Q: What does r2SCAN+rVV10 with HSE06 band edges give for a film of LaNi2(110) on As2Se3(010) (remark: this method failed a lab check: a barrier's change between two metals on one substrate)?
A: The n-type SBH is 0.82 eV and the p-type SBH is 1.15 eV.

Q: What does r2SCAN+rVV10 with HSE06 band edges give for a Sb(0001) coating on BaSO4(001)?
A: The n-type SBH is 4.61 eV.

Q: What does r2SCAN+rVV10 with HSE06 band edges give for a film of LaPt2(110) on rhombohedral LaAlO3(10-14) (remark: this method failed a lab check: a barrier's change between two metals on one substrate)?
A: The n-type SBH is 2.39 eV and the p-type SBH is 2.86 eV.

Task: estimate the r2SCAN with HSE06 band edges result for Ho/AlP(110) (remark: this method failed a lab check: a barrier's change between two contacts on one III–V crystal; this method failed a lab check: a barrier's change between two nitrides or other such compounds on Si or Ge; 4f levels left out).
Answer: n-type SBH 0.39 eV and p-type SBH 1.86 eV

Q: What does r2SCAN with hybrid band edges give for a-B0.9Al0.1O1.29N0.14 on GaN (remark: a learned potential made the glass; this method failed a lab check: barrier for electrons)?
A: The ΔEc (B0.9Al0.1O1.29N0.14 relative to GaN) is 4.686 eV.

Task: estimate the r2SCAN with HSE06 band edges result for ScH2 on ZnO(10-10) (remark: this method failed its lab check).
Answer: n-type SBH -0.02 eV and p-type SBH 2.52 eV

Task: estimate the r2SCAN with hybrid band edges result for a-Si0.6Al0.4O1.8 on 4H-SiC (remark: a learned potential made the glass; this method failed a lab check: barrier for electrons).
Answer: ΔEc (Si0.6Al0.4O1.8 relative to 4H-SiC) 2.058 eV

Task: estimate the r2SCAN+rVV10 with HSE06 band edges result for R-3m HgIn(01-12) on Imma MgB7(001) (remark: this method failed a lab check: a barrier's change between two metals on one substrate).
Answer: n-type SBH 0.74 eV and p-type SBH 1.41 eV